DFT results

When the band of the O-H stretch of hydrogen-bonded OH bonded to Hf and Si (one mode per cell) at the reacting site before the step O-HfCl3* + tBuOH → O-HfCl2(OtBu)* + HCl (earlier: HfCl4 binds at O-H and loses Cl as HCl) on α-cristobalite SiO2(101) with 4.9 single silanols per nm² (1.6 nm² cell) is calculated with rev-vdW-DF2, the mean internuclear distance r of the bonds taking part in the stretch is 0.990 Å.

We ran rev-vdW-DF2//r²SCAN+rVV10 on the etch step *Hf + *OH + HF(g) + NH3(g) → *Hf-F + H2O(g) + NH3(g) (HF turning OH into H2O, with NH3 as the proton's relay) on hydroxylated monoclinic HfO2(001) with a bridging OH coverage of 7.6 per nm² (cell area 1.06 nm²) (remark: not checked against measurements; a barrierless path may exist; a better way to the gas may need less; a higher saddle may lie on the way; the saddle covers only a later part of the step) and found that its overall barrier including desorption (largest rise from any state to a later one) is 2.22 eV.

When Co at the coincidence interface of Rh(111) with TiN(001) (one solute atom per 1.00 nm², matched at 16:11 surface cells, rotated by 4.3°, TiN strained by 2.4% and -0.8%) is calculated with GGA-PBEsol (remark: not checked against measurements; an idealized interface, with no sites tried inside the TiN), the E_seg,min (from a bulk Rh substitutional site, negative if bound) is -0.16 eV.

We ran LAK on r²SCAN geometries on an O atom (bonded to 2 In and 2 Zn; 2.52 Å from the defect) at an O vacancy holding one H (charge -1; as H on metal; the missing O was bonded to 2 In and 2 Zn; nearest metals Zn at 1.8 Å, In at 1.9 Å, In at 1.9 Å, Zn at 2.5 Å and Zn at 3.1 Å) in amorphous In-Ga-Zn oxide (In:Ga:Zn = 5:1:6) (remark: such values missed their lab check; a learned potential made the glass; the structure isn't a minimum in HSE06; metals trap two of the electrons, and in HSE06 such forms are almost never as stable as charge +1) and found that its ¹⁷O NMR quadrupolar coupling parameter C_Q is 1.35 MHz.

We ran r²SCAN on a S–O defect pair (S_C–O_C) in 4H-silicon carbide (space group P6_3mc) (4H polytype, charge +2, on the C site with 4 Si at 1.89 Å, atom: S with 4 Si at 2.17 to 2.46 Å and 1 O at 2.75 Å, part of the defect) and found that its S Bader charge q (ground state) is -1.52 e.

When an O vacancy holding two H (charge 0) in amorphous Ga-Zn oxide (Ga:Zn = 2:1) is calculated with r²SCAN (remark: not checked against measurements; a learned potential made the glass; with the core hole its sign may differ), the defect-induced change in the average initial-state 1s binding energy of the same oxygen atoms within 4 Å of the defect (mean across 8 sites) is 0.03 eV, the defect-induced change in the average initial-state 1s binding energy of the same oxygen atoms within 4 Å of the defect (minimum across 8 sites) is -0.10 eV, the initial-state chemical shift of the O 1s binding energy (average for neighbouring O atoms up to 4 Å from the defect, relative to their own defect-free values, upper end of the range over 8 sites) is 0.28 eV and the 1σ of the initial-state O 1s ΔBE across 8 sites (mean over O within 4 Å of the defect, vs. the same atoms without the defect) is 0.12 eV.

We ran transition-state theory on PBEsol with r²SCAN+rVV10's prefactor on one Pd adatom at the A step of Os(0001), the step with a square microfacet (remark: the same calculation in r2SCAN+rVV10 missed its lab check on barriers) and found that its per-path rate constant for interlayer hopping down the step at 25 °C is 690 s⁻¹, its per-path rate constant for interlayer hopping down the step at 100 °C is 55000 s⁻¹, its per-path rate constant for interlayer hopping down the step at 250 °C is 8.2e+06 s⁻¹ and its per-path rate constant for interlayer hopping down the step at 400 °C is 1.3e+08 s⁻¹.

When an extra Ti atom in fluorosilicate glass (SiOF) with 7% F (q = +3, midgap Fermi level, mean over the most stable site in each supercell) is calculated with r²SCAN (remark: not checked against measurements; the glass is a bond-switching model), the dissolution energy relative to bulk Ti is 4.49 eV and the solution energy (atomic Ti reference) is -0.15 eV.

When the band of the bend of OH bonded to Ga (the higher in wavenumber of 2 such; one mode per cell) at the reacting site before the step O-H* + HfCl4 → O-HfCl3* + HCl on a-InGaZnO4 (6.9 OH/nm²) (simulation cell of 1.2 nm²) is calculated with GGA-PBEsol (remark: such values missed their lab check in r2SCAN+rVV10; one small patch, and a learned potential made the glass), the harmonic frequency is 1018 cm^-1.

We ran LAK on r²SCAN geometries on a Zn atom (neighbours O at 1.85, 1.94, 2.02 and 2.04 Å; nearest metal Zn at 2.84 Å; 2.36 Å from the defect) at an O vacancy (charge +2; the missing O was bonded to 1 In, 1 Ga and 2 Zn; nearest metals Ga at 2.1 Å, Zn at 2.4 Å, In at 2.6 Å, Zn at 2.8 Å and In at 3.1 Å) in a-InGaZnO (In:Ga:Zn = 2:1:2) (remark: such values missed their lab check; a learned potential made the glass; includes a lasting rearrangement of the glass) and found that its ⁶⁷Zn quadrupole coupling constant (C_Q) is -29.3 MHz and its quadrupole asymmetry parameter η is 0.72.

When the hydroxylated (0001) face of hexagonal-phase La2O3 in a rearranged configuration with OH, after exchanging 10.0 OH per square nanometer for bromine (cell area 1.20 nm²) is calculated with r²SCAN+rVV10 (remark: a rebuilt layer, which a real surface needn't reach), the ⟨q_Bader⟩ before modification, lifted surface La bonded to 3 added Br is 2.12 e, the Bader charge after modification (mean), lifted surface La bonded to 3 added Br is 2.09 e, the ⟨d(La–O)⟩ before modification (unbroken back bonds, lifted surface La bound to 3 added Br) is 2.561 Å and the average post-modification La–O bond distance over the unbroken backbonds of lifted surface La coordinated to 3 added Br is 2.307 Å.

We ran r²SCAN + one-dimensional multiphonon theory with HSE06 coupling on a C atom occupying an O lattice site (C_O) in wurtzite zinc(II) oxide (space group P6_3mc) (M_tot = 2 μ_B at q = 0, M_tot = 1 μ_B at q = -1) (remark: the carrier changes its orbital on the way; one charge would lose its carrier to a band; such values missed their lab check badly, and real capture can be far faster) and found that its direct NMP electron capture cross section, 300 K, charge state 0 is 4.5e-20 cm².

When Si in an interstitial position (Si_i) in zinc orthostannate (space group P4_122) is calculated with DD-RSH-CAM (remark: the guest may have taken a host atom's site; this charge state isn't settled), the shortest Si–O separation, defect charge +4 is 1.77 Å.

When a vacancy–Zr defect pair (V_Ga–Zr_Ga) in β-gallium(III) oxide (on a 4-coordinated Ga (⟨Ga–O⟩ = 1.84 Å) and a 6-coordinated Ga (⟨Ga–O⟩ = 2.00 Å), M = 1 μB (q = -1) and 0 μB (q = -2), metastable structure at q = -1, -2) is calculated with r²SCAN + one-dimensional multiphonon theory with HSE06 coupling (remark: one charge is never the lowest (negative U); such values missed their lab check badly, and real capture can be far faster), the direct NMP electron capture cross section, 300 K, charge state -1 is 1.7e-18 cm².

We ran r²SCAN on an O atom (of a hydroxyl; neighbours In at 2.23 Å (which has 5 O), In at 2.31 Å (5 O), In at 2.38 Å (5 O); H at 0.980 Å; 0.98 Å from the defect) at interstitial H (charge +1; as a hydroxyl; nearest metals In at 2.6 Å, In at 2.7 Å, In at 2.8 Å, In at 2.9 Å and In at 2.9 Å) in amorphous In2O3 (remark: such values missed their lab check; a learned potential made the glass) and found that its ¹⁷O NMR quadrupolar coupling parameter C_Q is -5.79 MHz and its quadrupole asymmetry parameter η is 0.53.

We ran B3LYP-D4/C-PCM with 12 explicit outer waters on the [Cr(C2H3O2)(OH)(H2O)4]⁺ cation in water (octahedral, quartet, ligand bound by 1 carboxyl O; ligand, in any protonation state: acetate) and found that its mean Cr–O_carboxyl distance is 1.981 Å, its mean Cr–OH bond distance is 1.928 Å, its mean Cr–O(water) bond distance is 2.028 Å, its number of hydrogen bonds accepted from the solute by outer-shell water molecules is 7 and its no. of H-bonds accepted from outer H₂O is 4.